We ran r2SCAN+D3(BJ) on Ti2WS2Se4 in P3m1 and found that its D_calc is 5.753 g/cm3, its average distance from each atom to its closest neighbor is 2.505 angstrom, its lattice parameter along the a axis is 3.355 angstrom, its lattice parameter c is 19.53 angstrom and its average nearest-neighbor distance at the 6-coordinate W site is 2.451 angstrom.
We ran LAK on calcium squarate (CaC4O4) in I41/amd (-0.8% uniaxial strain along [100]) and found that its electron effective mass m* is 1.98 m_e.
We ran PET-MAD-S 1.6 (machine-learned potential) on Ag2SrF8 in I422 and found that its V/N is 16.0 Å³/atom.
We ran DFT-HSE06 on AlB2N2P in Imm2 and found that its calculated E_gap is 0.00 eV.
When Pb3HgSe2Te2 in Cmmm is calculated with MACE-MPA-0 (machine-learned potential), the lowest q = 0 optical phonon frequency ν_opt (minus sign if imaginary) is -35.39 cm^-1.
We ran DFT (LDA) on NbMoSe4 in R3m (at 8 GPa) and found that its mean density of states in a window of roughly ±0.4 eV centred on E_F is 0.369 states/eV per atom.
When ZnCdSSe in P63mc is calculated with MACE-MPA-0 (machine-learned potential), the V/N is 25.0 Å³/atom.
We ran DFT-PBEsol on copper cadmium tin selenide (Cu2CdSnSe4) in Fmm2 and found that its ΔE relative to the I-4 configuration is -3.223 meV per atom.